First-principles data

compound  system  method  remark  result
NH₃ adsorbed on a (211) rhodium surface already carrying 1.7 acetylacetonate groups per square nanometer  1.78 nm² cell, acac: acetylacetonate  rev-vdW-DF2  -  adsorbate net charge from Bader charge analysis 0.19 e; ΔWF on adsorption -0.33 eV; highest harmonic wavenumber of the adsorbate 3456 cm⁻¹
aqueous conversion of [La(C3H2O4)(OH)(H2O)6] (distorted dodecahedral, singlet, ligand bound by 1 carboxyl O) to [La(C3H2O4)(OH)(H2O)5] (dodecahedral, singlet, ligand bound by 2 carboxyl O)  balanced by liquid water; ligand, in any protonation state: malonate  ωB97M-V/SMD//B3LYP-D4 with no outer waters  not checked against measurements  standard Gibbs energy change at 25 °C -1.6 kJ/mol
In-Ga-O in the amorphous phase (In:Ga at. ratio 1:1)  O atom (bonded to 3 Ga; 1.77 Å from the defect) at interstitial H (charge -1; as a hydroxyl; nearest metals Ga at 2.3 Å, Ga at 2.5 Å, In at 2.6 Å, Ga at 2.6 Å and In at 2.9 Å)  r2SCAN meta-GGA  such values missed their lab check; a learned potential made the glass; metals trap two of the electrons, and in HSE06 such forms are almost never as stable as charge +1; includes a lasting rearrangement of the glass  ¹⁷O quadrupole coupling constant (C_Q) 3.95 MHz; η (EFG) 0.80
the gas-phase protolysis Ru(C2H5)Cp(CO)2 + CH3SH → Ru(C2H5)(CH3S)(CO)2 + CpH  -  PW6B95-D3(BJ)//ωB97X-D3(BJ)  the same calculation in ωB97M-V missed its lab check on transition metals' reaction enthalpies  enthalpy of reaction at 298 K 127.8 kJ/mol
alpha-aluminum(III) oxide  Pb at the Al position (Pb_{Al}), net magnetization 1 μB (q = 0), 0 μB (q = -1)  HSE06 hybrid DFT  such values missed their lab check  reorganisation energy λ for q = 0, starting at the q = -1 equilibrium geometry 1.26 eV; Huang-Rhys parameter for charge state 0, from the relaxed geometry of charge state -1 27; effective mode energy in charge state 0, one-dimensional 0/-1 configuration coordinate 37 meV; reorganisation energy λ for q = -1, starting at the q = 0 equilibrium geometry 1.35 eV; Huang-Rhys parameter for charge state -1, from the relaxed geometry of charge state 0 30; effective mode energy in charge state -1, one-dimensional 0/-1 configuration coordinate 37 meV
monoclinic gallium sesquioxide  S-vacancy pair (S_{O}–Va_{O}), O sites with 3 Ga ligands, mean bond length 1.91 Å, and 3 Ga ligands, mean bond length 1.91 Å, net spin moment 0 μB when the charge is +2 and 1 μB when it is +1, metastable geometry at charge +2  DD-r2SCAN + one-dimensional multiphonon theory with HSE06 coupling  one charge is never the lowest (negative U); one vibration describes it poorly; from an extrapolated curve; near or past the s-wave limit, so it only shows fast capture; such values missed their lab check badly, and real capture can be far faster  electron capture cross section by direct multiphonon emission at room temperature for the defect in charge state +2 5.9e-12 cm²
SiH₂Cl₂ on the Si-terminated RhSi(011) surface (MnP type, axes b < a < c) with a precoverage of 12.6 Si per nm²  A = 1.58 nm²  RPBE//rev-vdW-DF2  the same calculation in rev-vdW-DF2 missed its lab check on clean surfaces; an adsorbed state may be short-lived; the search may have missed a lower arrangement of the layer  ΔΔE_ads vs. clean surface (positive = weaker binding) -0.01 eV
an O vacancy with added N near the interface of amorphous SiO2 on amorphous InGaZnO4 (model 2)  0.5 Å into the amorphous SiO2 from interface 2  TASK  one site in one model; shallow levels aren't counted; includes a wider rearrangement of the stack  q(EF = E_VBM), a-InGaZnO₄ 4 e
Sc/V co-substituted Pca2₁ HfO₂ (Sc on 6.25% of cation sites, V on 6.25% of cation sites)  stress-free, single Hf₂₈Sc₂V₂O₆₄ special quasirandom structure, collective polarization reversal through the Pbcm intermediate with oxygen crossing the cation planes  r2SCAN meta-GGA  not checked against measurements  polarization switching barrier 151.7 meV per formula unit; reaction energy of polarization switching, E_final − E_initial, without dopant rearrangement 2.0 meV per formula unit; half the switched polarization along c 81.3 μC/cm2
bare (1̄11) surface of monoclinic HfO₂  band of the antisymmetric C-H stretch of CH3 bonded to Si (5 modes per cell) at the reacting site after the step SiMe3Cl → SiMe3* + Cl*, simulation cell of 1.3 nm²  rev-vdW-DF2  the product may have lower forms  mean length of the bonds involved in the stretch 1.103 angstrom
amorphous InGaZnO₄ quenched at 3 K/ps  In atom (with a share of the trapped electrons; neighbours O at 2.17, 2.19, 2.23, 2.38 and 2.50 Å; nearest metal In at 2.86 Å; 1.93 Å from the defect) at an O vacancy holding one H (charge -1; as H on metal; the missing O was bonded to 2 In and 1 Zn; nearest metals In at 1.8 Å, In at 1.9 Å, Zn at 2.2 Å, Ga at 3.3 Å and Zn at 3.5 Å)  LAK ΔSCF on r2SCAN geometries  not checked against measurements; a learned potential made the glass; it may ionize in a larger cell; metals trap two of the electrons, and in HSE06 such forms are almost never as stable as charge +1; without the cell's charged background, about 0.2 eV higher per unit of positive charge  In 3d binding energy relative to the average for indium in the defect-free film -0.57 eV
gaseous GaBr3(C2H4)  name: tribromo(ethylene)gallium  binary-encounter-Bethe (BEB) theory on G0W0 levels//ωB97X-D3(BJ)  this method missed its lab check  peak total electron-impact ionisation cross-section 20.8 Å²